1. diamond cubic Si [Fd-3m], vacancy of Si, charge -1, spin 1/2, about C2v symmetry, nucleus: Si with 4 Si at 2.35 to 2.36 Å, 3.99 Å from the atom with the most spin, mean of 4 alike: r²SCAN on HSE06 geometries (remark: not the lowest state that a search found; the ground state is unsure) integrated spin magnetization in the atom's Voronoi volume 0.017 electrons
2. 4H-silicon carbide [P63mc], V_C–Si_C center, 4H polytype, charge -1, spin 1/2, on the quasi-cubic site of C and the quasi-cubic site of C, about C1 symmetry, nucleus: Si with 3 C at 1.90 to 1.96 Å, 2.89 Å from the atom with the most spin: r²SCAN on HSE06 geometries integrated spin magnetization in the atom's Voronoi volume 0.190 electrons